First-principles data

- magnesia, thin (110)-oriented layer, about 14 Å thick, with Zn for the outermost Mg: DFT-LDA ionization potential 5.48 eV